DFT results

Q: What does r²SCAN+rVV10 give for C5H5Br5 in P2_1/c, No. 14?
A: The avg. Bader charge (C) is 0.00 e, the avg. Bader charge (H) is 0.12 e and the avg. Bader charge (Br) is -0.12 e.

Q: What does r2SCAN give for SrNiCuSi in P-6m2, No. 187?
A: The avg. Bader charge (Sr) is 1.35 e, the avg. Bader charge (Ni) is -0.61 e, the avg. Bader charge (Cu) is -0.43 e and the avg. Bader charge (Si) is -0.31 e.

Q: What does r²SCAN+rVV10 give for CsYP2Se4S3 in C2?
A: The avg. Bader charge (Cs) is 0.85 e, the avg. Bader charge (Y) is 1.99 e, the avg. Bader charge (P) is 0.98 e, the avg. Bader charge (Se) is -0.59 e and the avg. Bader charge (S) is -0.82 e.

Q: What does r2SCAN give for Co2GeS4 in Fd-3m, No. 227?
A: The avg. Bader charge (Co) is 0.79 e, the avg. Bader charge (Ge) is 1.12 e and the avg. Bader charge (S) is -0.68 e.

Q: What does r2SCAN give for TiMnGa5 in P4/mmm, No. 123?
A: The avg. Bader charge (Ti) is 1.21 e, the avg. Bader charge (Mn) is 0.20 e and the avg. Bader charge (Ga) is -0.28 e.

Task: estimate the r2SCAN result for Gd3N2S in P-3m1, No. 164.
Answer: avg. Bader charge (Gd) 1.73 e, avg. Bader charge (N) -1.90 e and avg. Bader charge (S) -1.41 e

Task: estimate the r²SCAN+rVV10 result for NaBi2USe6 in R3, No. 146.
Answer: avg. Bader charge (Na) 0.85 e, avg. Bader charge (Bi) 1.21 e, avg. Bader charge (U) 2.00 e and avg. Bader charge (Se) -0.88 e

Task: estimate the r²SCAN+U result for BaYFeO4 in Pnma.
Answer: avg. Bader charge (Ba) 1.56 e, avg. Bader charge (Y) 2.19 e, avg. Bader charge (Fe) 1.82 e and avg. Bader charge (O) -1.39 e

Task: estimate the r2SCAN result for KNb3O6(SeO3)2 in Pbcm, No. 57.
Answer: avg. Bader charge (K) 0.90 e, avg. Bader charge (Nb) 2.90 e, avg. Bader charge (Se) 2.16 e and avg. Bader charge (O) -1.16 e

Q: What does r2SCAN give for HfTiAs2 in P6_3mc, No. 186?
A: The avg. Bader charge (Hf) is 1.70 e, the avg. Bader charge (Ti) is 1.45 e and the avg. Bader charge (As) is -1.57 e.

Task: estimate the r2SCAN result for Sc5Mg24 in I-43m, No. 217.
Answer: avg. Bader charge (Sc) 1.05 e

Q: What does r2SCAN give for CaSbS3 in Pnma, No. 62?
A: The avg. Bader charge (Ca) is 1.56 e, the avg. Bader charge (Sb) is 1.41 e and the avg. Bader charge (S) is -0.99 e.

Task: estimate the r2SCAN result for V8C7 in P4332.
Answer: avg. Bader charge (V) 1.48 e and avg. Bader charge (C) -1.69 e

Task: estimate the r²SCAN+rVV10 result for C10H22Cl2CuN2O8S2 in P-1, No. 2.
Answer: avg. Bader charge (Cl) 3.29 e

Q: What does r2SCAN give for La2AgZn3 in Fmmm?
A: The avg. Bader charge (La) is 1.36 e, the avg. Bader charge (Ag) is -0.94 e and the avg. Bader charge (Zn) is -0.59 e.

Task: estimate the r²SCAN+U result for NaLiFe2Si4O12 in C2, No. 5.
Answer: avg. Bader charge (Na) 0.89 e, avg. Bader charge (Li) 0.92 e, avg. Bader charge (Fe) 2.00 e, avg. Bader charge (Si) 3.33 e and avg. Bader charge (O) -1.60 e

Task: estimate the r²SCAN+rVV10 result for Rb3AlSb2 in Ibam, No. 72.
Answer: avg. Bader charge (Rb) 0.72 e, avg. Bader charge (Al) 1.55 e and avg. Bader charge (Sb) -1.86 e

Q: What does r2SCAN give for Zr6PtBi2 in P-62m, No. 189?
A: The avg. Bader charge (Zr) is 1.03 e, the avg. Bader charge (Pt) is -2.71 e and the avg. Bader charge (Bi) is -1.73 e.

Q: What does r2SCAN give for Cr2AlB2 MAB phase?
A: The avg. Bader charge (Cr) is 0.39 e, the avg. Bader charge (Al) is 1.60 e and the avg. Bader charge (B) is -1.19 e.

Q: What does r2SCAN give for PtCuAu3 in C2/c?
A: The avg. Bader charge (Pt) is -0.21 e, the avg. Bader charge (Cu) is 0.45 e and the avg. Bader charge (Au) is -0.08 e.

Task: estimate the r²SCAN+rVV10 result for TlMgPO4·6H2O in Pmn21.
Answer: avg. Bader charge (Tl) 0.83 e, avg. Bader charge (Mg) 1.78 e, avg. Bader charge (H) 0.64 e, avg. Bader charge (P) 3.86 e and avg. Bader charge (O) -1.42 e

Q: What does r2SCAN give for LaPdAuSi2 in I-4m2, No. 119?
A: The avg. Bader charge (La) is 1.60 e, the avg. Bader charge (Pd) is -0.65 e, the avg. Bader charge (Au) is -0.97 e and the avg. Bader charge (Si) is 0.01 e.

Q: What does r2SCAN give for Na4Cd3PaO8 in R-3m, No. 166?
A: The avg. Bader charge (Na) is 0.87 e, the avg. Bader charge (Cd) is 1.26 e, the avg. Bader charge (Pa) is 2.84 e and the avg. Bader charge (O) is -1.26 e.

Q: What does r²SCAN+rVV10 give for C7H13NO2 in P-1, No. 2?
A: The avg. Bader charge (C) is 0.30 e, the avg. Bader charge (H) is 0.13 e, the avg. Bader charge (O) is -1.29 e and the avg. Bader charge (N) is -1.18 e.